First-principles data

tetragonal S2 Th1 [P4/nmm, No. 129]
functional: r²SCAN
remark: without LO-TO splitting
top optical phonon: 342 cm⁻¹